DFT results

Calculations on a neutral Ag vacancy (site 2 of 2) in Mg5LaAg4 (P4/mmm) (40-atom cell, from the pure elements) with DFT-PBEsol yield a defect formation enthalpy ΔH_f of 0.88 eV.

With DFT (r2SCAN), we obtain for the (11-20) surface of Cs2 H6 Si1 (#164) (t_film = 11.5 Å) a VBM depth below vacuum of 3.83 eV.

With hybrid DFT (HSE06), we obtain for Ag1 Al4 Au3 La2 (#115) a density of states within about 0.4 eV of the Fermi energy of 0.435 states/eV per atom.

Calculations on the (110) surface of Sc4PdAg3 (P4/mmm) (11.8 Å film) with PET-OMat-S (machine-learned potential) yield a γ_surf of 1.02 J m⁻².